Computed values

compound  symmetry  system  method  calculated energy gap [eV]  expt.
Al6Co8GaIn  Fmmm  -  optPBE-vdW  0.0  -
LaW2Si2C  P4/mmm  -  r2SCAN meta-GGA  0.0  -
C26H12S8  P-1  -  HSE06+D3(BJ)  2.1  -
PtZn2Cu4  R3m  -  HSE06 hybrid DFT  0.0  -
C12H24N2Te2  P-1  -  HSE06+D3  1.8  -
Cs4Au2BiP  Amm2  -  r2SCAN meta-GGA  1.2  -
BGaN2  P3m1  +2% biaxial strain in the (0001) plane  DSH  5.2  -
BiGaGeSe  P3m1  -  SCAN  0.3  -
rock-salt HK  -  -  HSE06@PBE  4.5  -
AuSr2Zn  P21/m  -  r2SCAN-L  0.0  -
Cu2Bi2ZrO4Se2  I4/mmm  -  HSE06+D3(BJ)  1.2  -
Ga3InSe8Tl4  P3m1  +0.5% biaxial strain in the (0001) plane  optPBE-vdW  0.0  -
Al3Bi2P3S3  Pmm2  -  N12-SX  0.4  -
BaCaO6Ti2  Pmm2  +1.2% biaxial strain in the (100) plane  PBE0+SOC  4.7  -
Co2Ga4Sc  R-3m  on the lattice of ScIr2Ga4  r2SCAN meta-GGA  0.0  -
21R-CSi  R3m  +2.25% shear strain between [1-100] and [11-20]  HSE06 hybrid DFT  2.6  unstrained CSi (21R, R3m): band gap 2.86 eV (exciton energy gap, at 4.2 or 6 K)